We ran rVV10 on Hf$_{4}$Te$_{5}$S$_{3}$ (Cm, #8) and found that its energy of mixing ΔE$_{mix}$ (reference states: HfS$_{2}$ and HfTe$_{2}$, both in space group P-3m1) is 23.21 meV/atom.